Task: estimate the PET-MAD-S 1.6 (machine-learned potential) result for Be3Mg2CdSe6 in C2, monoclinic.
Answer: bulk modulus 59 GPa

Task: estimate the DFT-LDA result for Ba2Al7Ge in P-4m2, tetragonal.
Answer: DOS within ~0.2 eV of E_F 0.249 states/eV per atom